Calculated properties

An isolated [110] wire in vacuum, 0.83 nm in diameter, of cubic Nb in Im-3m, No. 229 (periodic cell containing 14 atoms) was studied in r2SCAN (remark: magnetic here, unlike the bulk, perhaps spuriously; functionals differ widely on its moments), where its N(E<sub>F</sub>) equals 0.721 states/(eV atom). Within RPBE on rescaled r²SCAN geometries, a free-standing 0.35 nm thick (10-10) film of VSi2 in P6222 (5 atomic layers, both faces Si-terminated and cut 0.64 Å above the next Si layer) (remark: functionals differ widely on its moments) is found to have a N(E<sub>F</sub>) of 0.777 states/(eV atom). An isolated 0.94 nm thick (10-10) slab of hexagonal Ru in P6<sub>3</sub>/mmc, No. 194 (8-atomic-layer slab, Ru-terminated on both sides with an unrelaxed first interlayer spacing of 0.78 Å) was studied in PBEsol + non-self-consistent spin-orbit coupling on rescaled r²SCAN geometries (remark: functionals differ widely on its moments), where its N(E<sub>F</sub>) equals 1.24 states/(eV atom). Within LDA on PBEsol geometries, randomly placed C atoms on N sites in TaN in P-6m2 (11.8 per 100 lattice sites, or 24% of the N sites) is found to have a N(E<sub>F</sub>) of 0.42 states/(eV atom).